Q: What does HSE06 give for Ti4NbVSi4 in No. 83?
A: The average volume per atom is 14.7 A^3/atom.

Q: What does HSE06+BSE give for HfZrO4 in Pc (-1% biaxial strain in the (001) plane)?
A: The binding energy of the lowest zero-momentum exciton is 0.525 eV and the n_BSE(589 nm) is 2.300.